Calculated properties

| formula | space group | method | n(Pt 5d) per atom summed over filled states | band center ε_5d − EF of occupied Pt states [eV] | n(Ga 4s) per atom summed over filled states | band center ε_4s − EF of occupied Ga states [eV] | n(Ga 4p) per atom summed over filled states | band center ε_4p − EF of occupied Ga states [eV] |
|---|---|---|---|---|---|---|---|---|
| Ca4PtGa | C2/c | DFT-r2SCAN | 9.5 | -3.18 | 1.7 | -5.82 | 3.6 | -1.09 |